Computed values

a-Al₂O₃ with 7.2 F/nm², ligand transfer F* + AlCl(CH3)2 → CH3* + AlFCl(CH3), which hands CH3 to a top Al atom (originally bonded to 2 O and 2 F), cell area 1.11 nm² by r2SCAN+rVV10 (remark: one patch of a glass that a learned potential made; the surface is metastable, as it has a lower form) => C-Al separation at the saddle point (bond formed in the reaction) 1.98 Å, Al-F separation at the saddle point (bond formed in the reaction) 1.69 Å, aluminum-carbon distance in the transition-state geometry, for the bond that breaks 2.81 Å, fluorine-aluminum distance in the transition-state geometry, for the bond that breaks 1.97 Å, ω_imag at the TS, lower bound on its absolute value 101 cm⁻¹